AlN, complex of Y at the Al position and Be at the Al position, charge 0, spin 1/2, about C1 symmetry | PBEsol on HSE06 geometries | net spin on all the Al atoms 0.03 electrons | net spin on all the Be atoms 0.00 electrons | net spin on all the N atoms 0.92 electrons | net spin on all the Y atoms 0.05 electrons